DFT results

crystal	system	method	remark	electron affinity (EA) [eV]
indium monosulfide	two-dimensional crystal, bilayer, 180° twist, S above a hollow site	r2SCAN+D3(BJ)	-	4.6
In2SeS	two-dimensional crystal, bilayer, 0° twist, Se atop S	r2SCAN+D4	doubtful	4.6